{"formula": "half-Heusler BiPdY", "xc": "r2SCAN", "density [g/cm³]": 8.94, "energy above competing phases [meV/atom]": -136}
{"formula": "AuO6Sm3", "sg": "P-1, No. 2", "xc": "r2SCAN", "density [g/cm³]": 8.52, "energy above competing phases [meV/atom]": -10}
{"formula": "Tl7Tm", "sg": "Fm-3m, No. 225", "xc": "r2SCAN", "density [g/cm³]": 11.90, "energy above competing phases [meV/atom]": 28, "states at Fermi level [per eV per atom]": 0.46}
{"formula": "KZnSb", "sg": "P63/mmc", "xc": "r2SCAN+rVV10", "density [g/cm³]": 4.12, "energy above competing phases [meV/atom]": -99, "cohesive energy [eV/atom]": 2.30}
{"formula": "LaNbSi", "sg": "P4/nmm, No. 129", "xc": "r2SCAN+rVV10", "density [g/cm³]": 6.23, "energy above competing phases [meV/atom]": 33, "cohesive energy [eV/atom]": 5.89, "states at Fermi level [per eV per atom]": 0.51}
{"formula": "AgOSc3", "sg": "P4/mbm, No. 127", "case": "no spin", "xc": "r2SCAN", "density [g/cm³]": 5.09, "cohesive energy [eV/atom]": 4.99, "states at Fermi level [per eV per atom]": 0.658}
{"formula": "CaGe2Pt2U", "sg": "Pmn21, No. 31", "xc": "r2SCAN", "density [g/cm³]": 11.41, "energy above competing phases [meV/atom]": 11, "cohesive energy [eV/atom]": 5.37, "states at Fermi level [per eV per atom]": 0.52}
{"formula": "BaO6Sb2", "sg": "Cmcm, No. 63", "xc": "r2SCAN", "density [g/cm³]": 6.55, "energy above competing phases [meV/atom]": 42, "cohesive energy [eV/atom]": 4.72}
{"formula": "Ru2ScTa", "sg": "Fm-3m, No. 225", "xc": "r2SCAN", "density [g/cm³]": 11.22, "energy above competing phases [meV/atom]": -58, "cohesive energy [eV/atom]": 6.82, "states at Fermi level [per eV per atom]": 0.10}
{"formula": "CInNbV", "sg": "P63mc, No. 186", "xc": "PBEsol", "density [g/cm³]": 7.89, "energy above competing phases [meV/atom]": 20, "states at Fermi level [per eV per atom]": 0.55}
{"formula": "Au6ORb12", "sg": "R-3, No. 148", "xc": "r2SCAN+rVV10", "density [g/cm³]": 4.50, "energy above competing phases [meV/atom]": 68, "cohesive energy [eV/atom]": 2.15, "states at Fermi level [per eV per atom]": 0.67}
{"formula": "N2OTi6", "sg": "P-31m, No. 162", "xc": "r2SCAN", "density [g/cm³]": 5.03, "energy above competing phases [meV/atom]": 41, "cohesive energy [eV/atom]": 6.10, "states at Fermi level [per eV per atom]": 0.77}
{"formula": "In2S2Te", "sg": "Cc, No. 9", "xc": "r2SCAN+rVV10", "density [g/cm³]": 4.80, "energy above competing phases [meV/atom]": 60, "cohesive energy [eV/atom]": 3.38}
{"formula": "Ti5Bi", "sg": "Cmmm", "xc": "r2SCAN+rVV10", "density [g/cm³]": 6.75, "energy above competing phases [meV/atom]": 20, "cohesive energy [eV/atom]": 4.62, "states at Fermi level [per eV per atom]": 0.84}
{"formula": "Hg2Mg3Na", "sg": "Pmma, No. 51", "xc": "r2SCAN", "density [g/cm³]": 6.34, "energy above competing phases [meV/atom]": 14, "cohesive energy [eV/atom]": 1.39, "states at Fermi level [per eV per atom]": 0.32}
{"formula": "milotaite (PdSbSe)", "xc": "r2SCAN", "density [g/cm³]": 7.82, "energy above competing phases [meV/atom]": -71, "cohesive energy [eV/atom]": 3.50, "states at Fermi level [per eV per atom]": 0.42, "experimental value": "density 8.09 g/cm³ (milotaite, calculated from X-ray cell)"}
{"formula": "Co2GeTi", "sg": "F-43m, No. 216", "xc": "r2SCAN", "density [g/cm³]": 7.64, "energy above competing phases [meV/atom]": 321, "cohesive energy [eV/atom]": 4.67, "states at Fermi level [per eV per atom]": 0.40}
{"formula": "BF5Ni", "sg": "C2/c, No. 15", "xc": "r2SCAN", "density [g/cm³]": 3.38, "energy above competing phases [meV/atom]": 4, "cohesive energy [eV/atom]": 4.82}
{"formula": "LiHf3Te6", "sg": "P-3m1", "xc": "optB86b-vdW", "density [g/cm³]": 7.86, "energy above competing phases [meV/atom]": 11, "states at Fermi level [per eV per atom]": 0.33}
{"formula": "Hf3Ru2", "sg": "I4/mmm", "xc": "r2SCAN", "density [g/cm³]": 13.80, "energy above competing phases [meV/atom]": 27, "cohesive energy [eV/atom]": 7.00, "states at Fermi level [per eV per atom]": 0.44}
{"formula": "Ga4S", "sg": "I4/m, No. 87", "xc": "r2SCAN+rVV10", "density [g/cm³]": 5.81, "energy above competing phases [meV/atom]": 361, "cohesive energy [eV/atom]": 2.99, "states at Fermi level [per eV per atom]": 0.33}
{"formula": "K4GeSe4", "sg": "Pnma", "xc": "r2SCAN+rVV10", "density [g/cm³]": 3.11, "energy above competing phases [meV/atom]": 7, "cohesive energy [eV/atom]": 3.25, "experimental value": "K4GeSe4 (cubic): density 3.155 g/cm³ (203 K, calculated from X-ray cell)"}
{"formula": "HfIr2", "sg": "I41/amd, No. 141", "xc": "r2SCAN+rVV10", "density [g/cm³]": 19.72, "energy above competing phases [meV/atom]": -9, "cohesive energy [eV/atom]": 8.21, "states at Fermi level [per eV per atom]": 0.54}
{"formula": "SrCu2As2", "sg": "I4/mmm", "xc": "r2SCAN", "density [g/cm³]": 6.38, "energy above competing phases [meV/atom]": 11, "cohesive energy [eV/atom]": 3.66, "states at Fermi level [per eV per atom]": 0.35}
{"formula": "As4K2SiZn3", "sg": "Ibam, No. 72", "xc": "r2SCAN", "density [g/cm³]": 4.26, "energy above competing phases [meV/atom]": 8, "cohesive energy [eV/atom]": 2.69}
{"formula": "rhombohedral LiNbO3", "sg": "R3c, No. 161", "xc": "r2SCAN", "density [g/cm³]": 4.64, "energy above competing phases [meV/atom]": -27, "cohesive energy [eV/atom]": 6.09, "experimental value": "density 4.7 g/cm³ (single crystal, Li-deficient)"}
{"formula": "GaMg2Sn", "sg": "Amm2, No. 38", "xc": "r2SCAN+rVV10", "density [g/cm³]": 4.39, "energy above competing phases [meV/atom]": 77, "cohesive energy [eV/atom]": 2.66, "states at Fermi level [per eV per atom]": 0.17}
{"formula": "cubic BaCl2", "xc": "r2SCAN+rVV10", "density [g/cm³]": 3.57, "energy above competing phases [meV/atom]": 15, "cohesive energy [eV/atom]": 4.63, "experimental value": "BaCl2 (Pnma): density 3.9 g/cm³ (298 K), cohesive energy 1282 kJ/mol (298 K, standard enthalpy of atomisation)"}
{"formula": "ErNi2Si2", "sg": "I4/mmm", "xc": "r2SCAN", "density [g/cm³]": 7.81, "energy above competing phases [meV/atom]": -57, "states at Fermi level [per eV per atom]": 0.61}
{"formula": "In4P4SZn", "sg": "R3m, No. 160", "xc": "r2SCAN+rVV10", "density [g/cm³]": 4.63, "energy above competing phases [meV/atom]": 38, "cohesive energy [eV/atom]": 3.39}
{"formula": "Sr2P2Se6", "sg": "P21/c", "xc": "r2SCAN+rVV10", "density [g/cm³]": 4.43, "energy above competing phases [meV/atom]": -154, "cohesive energy [eV/atom]": 3.86}
{"formula": "AlMoZr", "sg": "Imma, No. 74", "xc": "r2SCAN", "density [g/cm³]": 6.63, "energy above competing phases [meV/atom]": 28, "cohesive energy [eV/atom]": 5.33, "states at Fermi level [per eV per atom]": 0.83}